Computed values

At the r2SCAN level, an In atom (bonded to 7 O; 3.54 Å from the defect) at interstitial H (charge -1; as H on metal; nearest metals Ga at 1.7 Å, In at 1.9 Å, In at 3.0 Å, Ga at 3.0 Å and In at 3.2 Å) in amorphous oxide with a metal composition of In:Ga:Zn = 2:1:2 (remark: not checked against measurements; a learned potential made the glass; usually not the lowest form at this charge; without the cell's charged background, about 0.2 eV higher per unit of positive charge; with the core hole its sign may differ) shows an In 1s XPS binding energy shift (initial-state approximation) referenced to the mean of all In sites in the defect-free film of 0.06 eV and an In 1s binding energy shift without final-state effects, relative to the same atom in the absence of the defect of 0.08 eV.
According to r2SCAN, an In atom (bonded to 5 O; 3.89 Å from the defect) at an O vacancy holding one H (charge -1; as H on metal; the missing O was bonded to 3 In; nearest metals In at 1.9 Å, In at 2.0 Å, In at 2.2 Å, Zn at 3.0 Å and In at 3.1 Å) in amorphous InGaZnO$_{4}$ (a-InGaZnO$_{4}$) (remark: not checked against measurements; a learned potential made the glass; it may ionize in a larger cell; metals trap two of the electrons, and in HSE06 such forms are almost never as stable as charge +1; without the cell's charged background, about 0.2 eV higher per unit of positive charge; with the core hole its sign may differ) has an In 1s XPS binding energy shift (initial-state approximation) referenced to the mean of all In sites in the defect-free film of 0.12 eV and an In 1s binding energy shift without final-state effects, relative to the same atom in the absence of the defect of 0.05 eV.